First-principles data

| Formula | Space group | Functional | Bulk elastic modulus [GPa] |
|---|---|---|---|
| tetragonal Sc4PtAg3 | P4/mmm | PBEsol | 103 |